Computed values

LuBiO2 (space group R-3m), interstitial Li by r2SCAN -> binding energy Eb of one inserted Li atom 0.29 eV, intercalation voltage for one added Li atom 0.29 V, relaxation volume of one Li interstitial 8.5 Å3, Li-induced change in net cell magnetic moment (one atom added) 0.00 Bohr magnetons
In8As7P (space group F-43m), interstitial Li by r²SCAN+rVV10 -> binding energy Eb of one inserted Li atom 0.14 eV, intercalation voltage for one added Li atom 0.14 V, relaxation volume of one Li interstitial 16.4 Å3, Li-induced change in net cell magnetic moment (one atom added) 0.00 Bohr magnetons
columbite-type magnesium metavanadate, lithium in an interstitial position (Li(i)) by SCAN -> binding energy Eb of one inserted Li atom 2.00 eV, intercalation voltage for one added Li atom 2.00 V, relaxation volume of one Li interstitial 5.4 Å3, Li-induced change in net cell magnetic moment (one atom added) 1 Bohr magnetons
SiO2 (silica) (space group I-42d), lithium in an interstitial position (Li(i)) by r2SCAN (remark: may include the filling of a band) -> binding energy Eb of one inserted Li atom -1.64 eV, intercalation voltage for one added Li atom -1.64 V
MoZnN2 (space group P6_3mc), lithium in an interstitial position (Li(i)) by r2SCAN -> binding energy Eb of one inserted Li atom -1.00 eV, intercalation voltage for one added Li atom -1.00 V, relaxation volume of one Li interstitial 5.5 Å3, Li-induced change in net cell magnetic moment (one atom added) 0.00 Bohr magnetons
Sc3YO6 (space group Ia-3), lithium in an interstitial position (Li(i)) by r2SCAN -> binding energy Eb of one inserted Li atom -0.84 eV, intercalation voltage for one added Li atom -0.84 V, relaxation volume of one Li interstitial 4.6 Å3, Li-induced change in net cell magnetic moment (one atom added) 0.00 Bohr magnetons
monoclinic gallium(III) sulfide (space group Cc), lithium in an interstitial position (Li(i)) by r2SCAN (remark: may include the filling of a band) -> binding energy Eb of one inserted Li atom 0.58 eV, intercalation voltage for one added Li atom 0.58 V
PdAs2O6 (space group P-31m), interstitial Li by PBEsol -> binding energy Eb of one inserted Li atom 2.01 eV, intercalation voltage for one added Li atom 2.01 V, relaxation volume of one Li interstitial 10.8 Å3, Li-induced change in net cell magnetic moment (one atom added) 0.41 Bohr magnetons
B20 CoSi (space group P213), interstitial Li by r2SCAN -> binding energy Eb of one inserted Li atom -4.12 eV, intercalation voltage for one added Li atom -4.12 V, relaxation volume of one Li interstitial 11.1 Å3, Li-induced change in net cell magnetic moment (one atom added) 0.00 Bohr magnetons
NdNi6Ge4 (space group P-6m2), interstitial Li by r2SCAN (remark: 4f moments left out) -> binding energy Eb of one inserted Li atom -1.91 eV, intercalation voltage for one added Li atom -1.91 V, relaxation volume of one Li interstitial 9.5 Å3, Li-induced change in net cell magnetic moment (one atom added) 0.00 Bohr magnetons
Y2(CN2)3 (yttrium carbodiimide) (space group C2/m), lithium in an interstitial position (Li(i)) by r2SCAN (remark: may include the filling of a band) -> binding energy Eb of one inserted Li atom -0.01 eV, intercalation voltage for one added Li atom -0.01 V
Hf3Zr6O (space group Cmc21), interstitial Li by r2SCAN -> binding energy Eb of one inserted Li atom -2.43 eV, intercalation voltage for one added Li atom -2.43 V, relaxation volume of one Li interstitial 11.7 Å3, Li-induced change in net cell magnetic moment (one atom added) 0.00 Bohr magnetons
gamma-Ni31Si12, lithium in an interstitial position (Li(i)) by r2SCAN (remark: with one Ni atom pushed out of its site, with the framework broken) -> binding energy Eb of one inserted Li atom -0.07 eV
In3Te4 (space group R-3m), lithium in an interstitial position (Li(i)) by r²SCAN+rVV10 -> binding energy Eb of one inserted Li atom 1.53 eV, intercalation voltage for one added Li atom 1.53 V, relaxation volume of one Li interstitial 12.0 Å3, Li-induced change in net cell magnetic moment (one atom added) 0.00 Bohr magnetons
W2N3 (ditungsten trinitride) (space group Cm), lithium in an interstitial position (Li(i)) by r2SCAN -> binding energy Eb of one inserted Li atom 1.79 eV, intercalation voltage for one added Li atom 1.79 V, relaxation volume of one Li interstitial 2.5 Å3, Li-induced change in net cell magnetic moment (one atom added) 0.00 Bohr magnetons
MnCo4Ba5O14 (space group P2_1), lithium in an interstitial position (Li(i)) by r²SCAN+U -> binding energy Eb of one inserted Li atom 2.10 eV, intercalation voltage for one added Li atom 2.10 V, relaxation volume of one Li interstitial 7.4 Å3, Li-induced change in net cell magnetic moment (one atom added) -1 Bohr magnetons
Hf6N5 (space group C2/m), lithium in an interstitial position (Li(i)) by r2SCAN -> binding energy Eb of one inserted Li atom -3.72 eV, intercalation voltage for one added Li atom -3.72 V, relaxation volume of one Li interstitial 8.6 Å3, Li-induced change in net cell magnetic moment (one atom added) 0.00 Bohr magnetons
NiAs-type aluminum phosphide, lithium in an interstitial position (Li(i)) by r2SCAN -> binding energy Eb of one inserted Li atom 0.16 eV, intercalation voltage for one added Li atom 0.16 V, relaxation volume of one Li interstitial 10.2 Å3, Li-induced change in net cell magnetic moment (one atom added) 0.00 Bohr magnetons
Hf4N3 (space group R3m), lithium in an interstitial position (Li(i)) by r2SCAN -> binding energy Eb of one inserted Li atom -2.75 eV, intercalation voltage for one added Li atom -2.75 V, relaxation volume of one Li interstitial 9.7 Å3, Li-induced change in net cell magnetic moment (one atom added) -2.72 Bohr magnetons
Y5Gd3O12 (space group P1), lithium in an interstitial position (Li(i)) by r2SCAN -> binding energy Eb of one inserted Li atom -0.95 eV, intercalation voltage for one added Li atom -0.95 V, relaxation volume of one Li interstitial 5.8 Å3, Li-induced change in net cell magnetic moment (one atom added) 1 Bohr magnetons
AlYC (space group Cmcm), lithium in an interstitial position (Li(i)) by r²SCAN+D4 -> binding energy Eb of one inserted Li atom -1.51 eV, intercalation voltage for one added Li atom -1.51 V, relaxation volume of one Li interstitial 12.1 Å3, Li-induced change in net cell magnetic moment (one atom added) 0.00 Bohr magnetons
NbScP (space group Pnma), lithium in an interstitial position (Li(i)) by r2SCAN -> binding energy Eb of one inserted Li atom -2.79 eV, intercalation voltage for one added Li atom -2.79 V, relaxation volume of one Li interstitial 10.7 Å3, Li-induced change in net cell magnetic moment (one atom added) 0.00 Bohr magnetons
α-NiS (space group P63/mmc), interstitial Li by r2SCAN (remark: with one Ni atom pushed out of its site, with the framework broken) -> binding energy Eb of one inserted Li atom -0.04 eV
Ta3YN6 (space group P2_1/m), lithium in an interstitial position (Li(i)) by r2SCAN (remark: may include the filling of a band) -> binding energy Eb of one inserted Li atom 0.82 eV, intercalation voltage for one added Li atom 0.82 V
Zn3Te2Se (space group Cc), lithium in an interstitial position (Li(i)) by r²SCAN+rVV10 (remark: may include the filling of a band) -> binding energy Eb of one inserted Li atom -0.71 eV, intercalation voltage for one added Li atom -0.71 V
orthorhombic perovskite lead zirconate (space group Pbam), lithium in an interstitial position (Li(i)) by r2SCAN (remark: may include the filling of a band) -> binding energy Eb of one inserted Li atom -0.62 eV, intercalation voltage for one added Li atom -0.62 V
Mg2As2O7·2H2O (space group P2_1/c), lithium in an interstitial position (Li(i)) by r2SCAN (remark: may include the filling of a band) -> binding energy Eb of one inserted Li atom 0.45 eV, intercalation voltage for one added Li atom 0.45 V
Mg4Te3S (space group Pmm2), lithium in an interstitial position (Li(i)) by r²SCAN+rVV10 (remark: may include the filling of a band) -> binding energy Eb of one inserted Li atom -0.46 eV, intercalation voltage for one added Li atom -0.46 V
Ni7Si3 (space group C2/m), interstitial Li by r2SCAN (remark: with the framework broken) -> binding energy Eb of one inserted Li atom -2.06 eV
NbTi2Ge2 (space group P4/mbm), lithium in an interstitial position (Li(i)) by r2SCAN -> binding energy Eb of one inserted Li atom -2.00 eV, intercalation voltage for one added Li atom -2.00 V, relaxation volume of one Li interstitial 13.5 Å3, Li-induced change in net cell magnetic moment (one atom added) 0.00 Bohr magnetons
Ti4N5 (space group I4/m), lithium in an interstitial position (Li(i)) by r2SCAN -> binding energy Eb of one inserted Li atom 2.46 eV, intercalation voltage for one added Li atom 2.46 V, relaxation volume of one Li interstitial 0.6 Å3, Li-induced change in net cell magnetic moment (one atom added) 0.00 Bohr magnetons
zinc silicate phase IV, lithium in an interstitial position (Li(i)) by r2SCAN (remark: may include the filling of a band) -> binding energy Eb of one inserted Li atom 0.25 eV, intercalation voltage for one added Li atom 0.25 V